GGA-PBEsol predicts that ScRhNiZn (F-43m) has an average volume per atom of 13.9 Å^3/atom.
SevenNet-0 (machine-learned potential) predicts that AlBiO4 (P3121) has an average volume per atom of 16.2 Å^3/atom.
r²SCAN+D3(BJ)-ATM gives titanium(I) fluoride (R-3m) (pressure: 1.5 GPa) an average volume per atom of 12.7 Å^3/atom.
PET-OMAD-S (machine-learned potential) predicts that Sb4AlNAs4 (I-4) (uniaxial strain ε = +0.5% along [110]) (remark: doubtful: the cells may differ in a second way, such as a distortion that only some of them made, so their differences needn't come from the stated change) has an average volume per atom of 23.8 Å^3/atom.